Formula; Space group; System; Functional; Remark; Result
InGaZnO4; P2/m; P on O's site, with its cations ordered, on the O site with 3 In + 1 Zn neighbours at a mean 2.12 Å, net spin 0 μB at charge +7 and 1 μB at charge +6, in a metastable form at charge +6; HSE06; "it has rearranged away from the named sites; one charge is never the lowest (negative U); an unsure charge correction"; "transition level above valence band (+7/+6) 1.79 eV; transition level below conduction band (+7/+6) 1.22 eV"
alpha-Al₂O₃; R3̄c, no. 167; complex formed by the O self-interstitial and a Hf-on-Al substitution, C1 geometry, q = +1; RPBE at r2SCAN's lattice; -; bond length O-O (at the defect) 1.431 Å
thermal ALD of NiSi on Ni/Si-terminated NiSi(111) from NiCp2, then SiCl4, then H2; -; doses: 10 Pa for 2 s then 100 Pa for 10 s then 100 Pa for 10 s, with 5 s purges; a mean-field microkinetic model on optB88-vdW//rev-vdW-DF2 (worse than guessing on published processes); "this model missed its lab check; the model has no sink for the precursor's carbon, so any that stays limits growth; no growth of NiSi, with solid C favoured; that may be false, as this functional puts deposition too far uphill; not yet steady"; "net Ni growth per cycle (300 °C) 0.00 atoms/nm²; net Si growth per cycle (300 °C) 0.0050 atoms/nm²"
vacuum-separated HfO₂ (001) slab containing 5 cation planes and constructed from the tetragonal structure (space group P42/nmc); -; indexed with a = 3.6 Å, b = 3.6 Å, c = 5.2 Å, no adsorbates; one-shot HSE06 on r2SCAN+rVV10 orbitals and geometries; "not checked against measurements; it may have no barrier to the lower form; only metastable"; "surface energy (mean of both faces) 1.33 J/m²; energy relative to the bulk monoclinic (P21/c) phase 578.1 meV per cation"
(2×1)-reconstructed silicon (100) surface with one fluorine atom bonded to each dimer atom; -; recoil ejection of SiF from the surface, COM kick to SiF along the outward normal, E_recoil = 8.553 eV, 3 Si-Si bonds to slab, group's Si at depth 1.51 Å from topmost atom, A_cell = 1.18 nm², T = 0 K, one run; r2SCAN molecular dynamics; -; "kinetic energy of the SiF along the normal (at 101.93 fs) 1.18 eV; kinetic energy of the SiF along the normal (at 124.7 fs) 0.95 eV"
wurtzite Al₀.₇₅Sc₀.₂₅N:O with 6.25% anion-site substitution and 2.08% of cation sites vacant for charge compensation; -; fully relaxed Al₃₅Sc₁₂N₄₅O₃ supercell, one special quasi-random structure; r2SCAN+rVV10; -; "mean Born effective charge of O (perpendicular to c) -2.04 e; mean Born effective charge of O (along c) -2.84 e"
Si₃W₅; I4/mcm, no. 140; W self-interstitial, interstitial void site, not a split interstitial, lowest-energy configuration found; PBEsol + dilute-defect thermodynamics with r2SCAN vibrations; not checked against measurements; "log10 of the equilibrium concentration per lattice site at 400 °C (stoichiometric crystal) -40.5; log10 of the equilibrium concentration per lattice site at 400 °C (0.2 at.% excess Si) -42.7; log10 of the equilibrium concentration per lattice site at 400 °C (0.2 at.% excess W) -39.4"
amorphous SiO2 with 4.1 OH per nm²; -; "reaction O-H* + Hf(MeCp)2Me2 → O-Hf(MeCp)2Me* + CH4 (Hf(MeCp)2Me2 = dimethylbis(methylcyclopentadienyl)hafnium) at a full inhibitor layer of (dimethylamino)trimethylsilane (bound by SiMe3(NMe2) + H* → SiC3H9* + C2H7N; 2.8 per nm²), 1.45 nm² cell"; ωB97M-V//r2SCAN+rVV10; "not checked against measurements; from a constrained structure, not a true saddle; one patch of a glass that a learned potential made; the slab has a lower form"; "transition-state energy (relative to the separated reactants) 1.54 eV; activation barrier (from the adsorbed state) 2.29 eV; shift of the transition-state energy by the inhibitor (inhibited less uninhibited surface, each at its best site) 2.00 eV"
H elimination from cyclo[CH₂CH₂CH₂CHCH₂CH₂CHCH]* on Ru(0001) to give cod* + H*; -; cod: 1,5-cyclooctadiene; r2SCAN+rVV10//rev-vdW-DF2; the same calculation in rev-vdW-DF2 missed its lab check; activation barrier from the adsorbed reactant 0.53 eV
O diffusion in bulk Mo; -; -; PBEsol; the same calculation in r2SCAN missed its lab check; "energy of the substitutional O above the most stable state of O there 0.21 eV; energy of the interstitial O above the most stable state of O there 0.00 eV"
gaseous InMe3(NMe3)⁺; -; doublet, cation of: trimethyl(trimethylamine)indium; ωB97X-D3(BJ); -; "highest Hirshfeld spin population on one methyl ligand 0.80; Hirshfeld spin population on the trimethylamine ligand 0.01"
first intermediate in the aqueous cleavage of the Si-O bond of Si(NH2)2(OH)-OSiH3 (a cluster model of silicon oxynitride) by HF2⁻; -; "3 further explicit waters, etchant at 1 mol/L, associative path; at this point: adduct"; ωB97M-V/SMD//B3LYP-D4; -; "Si-O Wiberg bond order (bond to the leaving group) 0.66; intrinsic atomic orbital charge on the central Si 1.85 e; intrinsic atomic orbital charge on the leaving O -1.03 e; Si-F Wiberg bond order (new bond) 0.49"